Calculated properties

Formula & Space group & Case & Theory & Remark & Result \\
\hline
Ge & Cmmm & - & AM05 & - & electronic density of states near the Fermi level (within about 0.4 eV) 0.400 states/eV per atom \\
Nb4VCrC2N4 & Cm & +3% biaxial strain in the (100) plane, other dimensions held & DFT-HSE06 & - & electronic density of states near the Fermi level (within about 0.4 eV) 0.266 states/eV per atom; E_strained − E_unstrained 45.01 meV per atom; average in-plane stress (σxx + σyy)/2 (tensile > 0) 22.36 GPa \\
intermetallic HfScAu8Zn2 & P-1 & at 4.5 GPa & optPBE-vdW & - & electronic density of states near the Fermi level (within about 0.4 eV) 0.349 states/eV per atom \\
potassium rubidium fluoride (KRbF4) & Cmmm & - & DFT-HSE06 & doubtful: the average over energy may be far from the value at the Fermi level itself, and can even change the other way & electronic density of states near the Fermi level (within about 0.4 eV) 0.831 states/eV per atom \\